DFT results

Within rev-vdW-DF2//r2SCAN+rVV10, CO2 adsorbed on Si(100)-(2×1), with one OH and one H on each dimer, and every OH on the same side of the row (coverage 0.85 per nm², reacted: 1 of its O on 1 Si, its C on 1 Si, inserted into a surface bond, and in the surface 1 Si-Si bond opened) (remark: not checked against measurements; other products may be lower) is found to have an energy of reactive adsorption from the gas phase, negative for exothermic adsorption of -0.56 eV. Within r2SCAN on r2SCAN+rVV10 geometries, a Hf atom (in C6H20HfN3O3Zr; bonded to 3 O, and to 2 O of the surface) of the adsorbed product of the step Hf-O-H* + Zr(NMe2)4 → Hf-O-Zr(NMe2)3* + HNMe2 (earlier: HfCl4 binds at O-H and loses Cl as HCl, then H2O replaces the grafted group's Cl with OH, releasing HCl (three times)) on α-cristobalite SiO₂ (101) with silanol number αOH = 4.9 nm⁻² (single silanols) (coverage 0.61 per nm²) (remark: the product may have lower forms) is found to have a ground-state Bader charge of Hf of 2.60 e. gaseous InEt2Cl (name: chlorodiethylindium) was studied in CCSD(T)//ωB97X-D3(BJ) (remark: not checked against measurements), where its IP_vert equals 9.19 eV, its IP_ad equals 8.41 eV, its EA_ad equals 0.88 eV and its vertical electron detachment energy of the anion equals 1.75 eV. Within PBEsol (partly with r2SCAN force constants) + T-matrix and Boltzmann transport, substitutional Sn on the Ga site (SnGa) in gallium phosphide (charge +1, no free-carrier scattering) (remark: the same calculation in r2SCAN missed its lab check on dopants that give free carriers; the defect's scattering is probably a little low) is found to have a defect concentration for a 10% reduction in lattice thermal conductivity at 300 K of 8.1e+18 cm⁻³ and a defect concentration for a 50% reduction in lattice thermal conductivity at 300 K of 1.5e+20 cm⁻³. An O atom (bonded to 2 In and 1 Ga at 1.90 to 2.11 Å) in amorphous In-Ga-Zn-O (In:Ga:Zn = 2:2:1) (defect-free, quenched sample 4) was studied in LAK on r2SCAN geometries (remark: such values missed their lab check; a learned potential made the glass), where its C_Q (e²qQ/h) of ¹⁷O equals 4.60 MHz. bond cleavage in gaseous CF₂CFCF₂⁻ yielding CF₂CFCF⁻ and a neutral F atom (parent molecule: pentafluoroallyl radical) was studied in ωB97M-V//ωB97X-D3(BJ) (remark: not checked against measurements), where its dissociation energy at 0 K equals 4.27 eV. Within BEEF-vdW + harmonic transition-state theory on rescaled rev-vdW-DF2 geometries and vibrations, outward hopping of F at the Si termination of CoSi₂(111) (the most weakly bound atom of an adsorbed layer of 4.0 F atoms/nm² (2 per cell), with the others left on the surface, from its most stable site 2.58 to 5.16 Å deep to that up to 2.58 Å deep) (remark: not checked against measurements; the thin clean slab is slightly more stable with its upper planes slid; a whole plane shifted sideways, so it may depend on the slab's size; the saddle leads to a state with a displaced host atom) is found to have a log₁₀ k (T = 200 °C, k in s⁻¹) of 9.5, a log₁₀ k (T = 300 °C, k in s⁻¹) of 10.1 and a log₁₀ k (T = 400 °C, k in s⁻¹) of 10.5. an isolated pair of neutral Kr and Pb atoms (lowest electronic state found, relative to the separate atoms) was studied in scalar-relativistic MP2 (remark: not checked against measurements; lacks spin-orbit coupling, which matters here), where its pair potential V(r) at r = 3 Å equals 0.004 eV and its pair potential V(r) at r = 3.25 Å equals -0.071 eV.